{"compound": "Hf diffusion along the Σ7 (21-30)[0001] symmetric tilt grain boundary in hcp Ru", "method": "RPBE", "remark": "the same calculation in r2SCAN missed its lab check; may depend on the cell's width", "migration energy of the Hf–vacancy pair on Ru sites along [0001] [eV]": 2.47, "Em of the Hf interstitial/interstitialcy along [0001] [eV]": 3.15}